Computed values

Q: What does r2SCAN give for orthorhombic LaCeIr2Ga6 [#38] ((001)-plane biaxial strain: +2%)?
A: The lowest q = 0 optical phonon frequency ν_opt (minus sign if imaginary) is 47.83 1/cm.

Q: What does HSE06 give for Pd7Cu [Fm-3m] (remark: doubtful)?
A: The DOS within ~0.2 eV of EF is 1.265 states/eV per atom.

Task: estimate the r2SCAN result for orthorhombic MnNi5 [#65] (+2.25% [100]/[010] shear strain).
Answer: lowest q = 0 optical phonon frequency ν_opt (minus sign if imaginary) 187.4 1/cm

Task: estimate the HLE17 result for tetragonal CsLiZnSe2 [#119].
Answer: hole effective mass (harmonic mean over directions) 0.883 m_e